Computed values

## ScNiF5 (C2/c, #15)
r2SCAN results
remark: not the ground state
largest spin moment on one atom: 1.764 μB

## K2NiBr5 (P4/mmm)
HISS results
remark: doubtful
largest spin moment on one atom: 1.352 μB

## Ti3Mn2 (P4/mmm, #123)
r2SCAN results
remark: doubtful
largest spin moment on one atom: 2.200 μB

## CuTa2O6 (Imm2, #44)
r2SCAN+D3(BJ)-ATM results
largest spin moment on one atom: 0.665 μB